First-principles data

Task: estimate the PET-OMat-S (machine-learned potential) result for Mn<sub>2</sub>AuAl in Pmmm.
Answer: lowest zone-centre optic mode frequency (negative when imaginary) 119.8 cm⁻¹

Q: What does GGA-PBEsol give for InGaS<sub>3</sub> in R3c?
A: The lowest zone-centre optic mode frequency (negative when imaginary) is 67.49 cm⁻¹.

Q: What does GGA-PBE give for SnSi2Ge3 in Imm2?
A: The lowest zone-centre optic mode frequency (negative when imaginary) is 64.40 cm⁻¹.

Q: What does MACE-MPA-0 (machine-learned potential) give for Pt<sub>2</sub>GeSi in Pmn2<sub>1</sub>?
A: The lowest zone-centre optic mode frequency (negative when imaginary) is 25.15 cm⁻¹.

Q: What does GGA-PBEsol give for Y<sub>2</sub>ScGaN<sub>4</sub> in R3m?
A: The lowest zone-centre optic mode frequency (negative when imaginary) is 77.45 cm⁻¹.

Q: What does PET-OMat-S (machine-learned potential) give for TiNiSi<sub>4</sub> in R-3m?
A: The lowest zone-centre optic mode frequency (negative when imaginary) is 158.5 cm⁻¹.

Q: What does SevenNet-0+D3(BJ) (machine-learned potential) give for Sn<sub>2</sub>GeSe<sub>6</sub> in C2/m?
A: The lowest zone-centre optic mode frequency (negative when imaginary) is 36.30 cm⁻¹.

Q: What does MEAM (force field) give for CoCu in P-3m1?
A: The lowest zone-centre optic mode frequency (negative when imaginary) is 88.82 cm⁻¹.

Q: What does GGA-PBEsol give for Cs<sub>5</sub>Sr<sub>2</sub>Sb<sub>3</sub> in I4/mmm?
A: The lowest zone-centre optic mode frequency (negative when imaginary) is 23.34 cm⁻¹.

Task: estimate the GGA-PBEsol result for trigonal Ge3SSeTe in P3m1, no. 156.
Answer: lowest zone-centre optic mode frequency (negative when imaginary) -94.04 cm⁻¹

Task: estimate the GGA-PBE result for AgCuNiSn in F-43m.
Answer: lowest zone-centre optic mode frequency (negative when imaginary) 121.3 cm⁻¹

Task: estimate the MACE-MPA-0 (machine-learned potential) result for In4AlP3As2 in Cm.
Answer: lowest zone-centre optic mode frequency (negative when imaginary) 51.60 cm⁻¹

Task: estimate the GGA-PBEsol result for Pt<sub>2</sub>Bi<sub>3</sub>Sb in R-3.
Answer: lowest zone-centre optic mode frequency (negative when imaginary) 43.09 cm⁻¹

Task: estimate the MACE-MPA-0+D3(BJ) (machine-learned potential) result for In<sub>3</sub>NPAs in Cm.
Answer: lowest zone-centre optic mode frequency (negative when imaginary) 58.90 cm⁻¹

Q: What does PET-OMat-S (machine-learned potential) give for TaWGeSi<sub>3</sub> in Amm2?
A: The lowest zone-centre optic mode frequency (negative when imaginary) is 127.5 cm⁻¹.

Task: estimate the GGA-PBEsol result for In2BiTe3 in P-3m1.
Answer: lowest zone-centre optic mode frequency (negative when imaginary) 51.10 cm⁻¹

Q: What does PET-OMat-S (machine-learned potential) give for Ti<sub>2</sub>CrN<sub>3</sub> in Immm?
A: The lowest zone-centre optic mode frequency (negative when imaginary) is 74.80 cm⁻¹.

Task: estimate the PET-OMAD-S (machine-learned potential) result for Ti<sub>2</sub>NbN<sub>3</sub> in I4/mmm.
Answer: lowest zone-centre optic mode frequency (negative when imaginary) -113.5 cm⁻¹

Q: What does GGA-PBE give for Li<sub>2</sub>CaSi in P4/mmm?
A: The lowest zone-centre optic mode frequency (negative when imaginary) is 127.4 cm⁻¹.

Q: What does GGA-PBE give for trigonal Pb3SSeTe in P3m1, no. 156?
A: The lowest zone-centre optic mode frequency (negative when imaginary) is 22.94 cm⁻¹.

Task: estimate the PET-MAD-S 1.6+D3(BJ) (machine-learned potential) result for SnPt<sub>2</sub>S<sub>2</sub>Se<sub>4</sub> in C2.
Answer: lowest zone-centre optic mode frequency (negative when imaginary) 72.97 cm⁻¹

Task: estimate the PET-MAD-S 1.6+D3(BJ) (machine-learned potential) result for Al<sub>4</sub>N<sub>3</sub>F<sub>3</sub> in C2.
Answer: lowest zone-centre optic mode frequency (negative when imaginary) 158.5 cm⁻¹

Q: What does PET-OMat-S (machine-learned potential) give for MnFe<sub>2</sub>CoNi<sub>2</sub> in P2/m?
A: The lowest zone-centre optic mode frequency (negative when imaginary) is 78.29 cm⁻¹.

Task: estimate the GGA-PBEsol result for MgCdZn3Se5 in Imm2.
Answer: lowest zone-centre optic mode frequency (negative when imaginary) 36.98 cm⁻¹

Task: estimate the GGA-PBEsol result for RuCuAl<sub>4</sub> in I422.
Answer: lowest zone-centre optic mode frequency (negative when imaginary) 148.1 cm⁻¹

Q: What does MACE-MPA-0 (machine-learned potential) give for Pb<sub>4</sub>SnSe<sub>4</sub>Te in R3m?
A: The lowest zone-centre optic mode frequency (negative when imaginary) is 28.19 cm⁻¹.

Task: estimate the PET-OMAD-S (machine-learned potential) result for AgCu<sub>6</sub> in C2/m.
Answer: lowest zone-centre optic mode frequency (negative when imaginary) 105.2 cm⁻¹

Task: estimate the MACE-MPA-0 (machine-learned potential) result for CdPdO<sub>2</sub> in Pmna.
Answer: lowest zone-centre optic mode frequency (negative when imaginary) 38.95 cm⁻¹

Q: What does SevenNet-l3i5 (machine-learned potential) give for In2AlAs2Sb in Imm2?
A: The lowest zone-centre optic mode frequency (negative when imaginary) is 43.36 cm⁻¹.

Task: estimate the GGA-PBEsol result for MoGeSi in I4mm.
Answer: lowest zone-centre optic mode frequency (negative when imaginary) 202.7 cm⁻¹

Q: What does PET-OMat-S+D3(BJ) (machine-learned potential) give for InSbSTe<sub>2</sub> in R3m?
A: The lowest zone-centre optic mode frequency (negative when imaginary) is 47.83 cm⁻¹.

Q: What does AM05 give for InCu<sub>2</sub>Sb in P-6m2?
A: The lowest zone-centre optic mode frequency (negative when imaginary) is 112.6 cm⁻¹.